ZnMg5O6 [Cmmm, #65], neutral vacant Mg site (site 3 of 3), vs. pure elements, 24 atoms/cell / DFT-LDA (remark: doubtful: it includes the strain energy of another functional's geometry) / formation energy: 7.93 eV
Mg2Zn3O5 [R3m], Cd substituting for Zn (site 2 of 3), 1 in 9 / GGA-PBE / substitution energy: 1.05 eV